Simulation summary

Formula; Symmetry; Case; experiment; Functional; Remark; Result
CuBe₃AlO₅(112̄0) surface; P6₃mc, #186; -; -; r²SCAN+U; -; surface energy 1.55 J/m2
Pd₈AuZn₂(511̄) surface; C2/m, #12; -; -; the study of adsorption in HSE06 (starting from r²SCAN's structures); -; "adsorption energy of H by HSE06 -0.66 eV; adsorption energy of S by HSE06 -1.27 eV; adsorption energy of H less that of S by HSE06 0.61 eV"
CoTa₂F₁₂·2H₂O; P1, #1; -; -; r²SCAN+rVV10; -; "density 4.27 g/cm³; energy above competing phases 32 meV/atom; cohesive energy 4.88 eV/atom"
LaNiZn; P6̄2m, #189; -; -; r2SCAN; -; "shear modulus 23 GPa; Young's modulus 64 GPa"
KSr2SmS4; Cmmm; neutral S vacancy, S-rich; -; r2SCAN; -; formation energy 5.29 eV
AuWSbO₆; C222₁, #20; -; -; r²SCAN+U; -; volume 13.4 Å³/atom
NiCu2Be2; I4/mmm; (105) surface, no spin; -; r2SCAN; -; work function 5.07 eV
Sr₉Ti₄O₁₇; I4/mmm, #139; -; -; HSE06; -; "calculated least direct gap 3.47 eV; calculated band gap with spin-orbit coupling 3.45 eV"
Sr2HfTe4; Pbam; (010) surface; -; r²SCAN+rVV10; -; surface energy 0.52 J/m2
Ni₅Ga₂N(010) surface; Cmmm, #65; slab: large; -; learned potential, on a structure that it relaxed and DFT didn't; -; "adsorption energy of COOH by a learned potential, on a structure that it relaxed and DFT didn't -0.47 eV; adsorption energy of HCOO by a learned potential, on a structure that it relaxed and DFT didn't -0.56 eV; adsorption energy of COOH less that of HCOO by a learned potential, on a structure that it relaxed and DFT didn't 0.10 eV"
Ba3SnTe5; I4/mcm; -; -; r²SCAN+rVV10; -; formation energy -1.41 eV/atom
Zr4Ti7SbO24; P1; neutral Ti vacancy; -; r2SCAN; -; change of the net moment by a vacancy 0.00 μB
TaSi₂ (tantalum disilicide); I4/mmm, #139; -; TaSi2 (hexagonal, P6222): formation enthalpy -28.5 kcal/mol (298 K); r2SCAN; -; formation energy -0.38 eV/atom
Li₃Ba₂AgTe₄; Pmc2₁, #26; -; -; r²SCAN+rVV10; -; bulk modulus 34 GPa
Bi₈GeV₇O₃₂; P1, #1; -; -; r2SCAN; -; net magnetic moment 0.00 μB/atom
fergusonite LaNbO4; C2/c; (021) surface; -; r2SCAN; about 0.6 eV more on a face of like energy; "semilocal ionisation energy 6.91 eV; semilocal electron affinity 2.59 eV"
Mg2NiRhAs2; Pmn21; neutral Mg vacancy, Mg-rich; -; r2SCAN; -; formation energy 0.90 eV
Lu₂O₂Se (lutetium oxyselenide); P6₃/mmc, #194; -; -; r²SCAN+rVV10; -; bulk modulus 132 GPa
BC₁₈O₂F₁₅(110) surface; P1̄, #2; -; -; r²SCAN+rVV10; -; ionization energy 6.80 eV
CaHgCdF₆; P6̄, #174; -; -; DD-RSH-CAM with spin-orbit coupling; -; calculated band gap 6.85 eV
B3S4Br; P3121; start: r²SCAN; -; GW (G0W0@r²SCAN); -; calculated band gap 5.14 eV
Ba3Sr9Bi4I4Br8; C2/m; -; -; HSE06; -; calculated band gap 1.83 eV
CaO; Cmcm; -; CaO (phase not stated): electron mass 0.5 m_e (700 K, Hall mobility); r2SCAN; -; "density-of-states mass of the electrons 0.56 mₑ; density-of-states mass of the holes 1.66 mₑ; electrons' least distance to the next band, among the states near their edge 1.56 eV; electron mass in the lightest direction 0.42 mₑ; electron mass in the heaviest direction 0.70 mₑ; distance from the electrons' edge to the other spin's 0.00 eV"
Ta₃VNi₂; Fmm2, #42; -; -; r2SCAN; -; bulk modulus 206 GPa